First-principles data

We ran r²SCAN on an O atom (bonded to 1 In, 1 Ga and 2 Zn; 2.98 Å from the defect) at an O vacancy holding one H (charge -1; as H on metal; the missing O was bonded to 1 In and 3 Zn; nearest metals Zn at 1.7 Å, Zn at 1.9 Å, Zn at 2.6 Å, In at 3.1 Å and Ga at 3.3 Å) in amorphous form of InGaZnO4 (remark: not checked against measurements; a learned potential made the glass; metals trap two of the electrons, and in HSE06 such forms are almost never as stable as charge +1; without the cell's charged background, about 0.2 eV higher per unit of positive charge; with the core hole its sign may differ) and found that its initial-state O 1s binding energy relative to the average for oxygen in the defect-free film is 0.34 eV and its defect-induced initial-state shift in the O 1s binding energy of the same atom is 0.18 eV.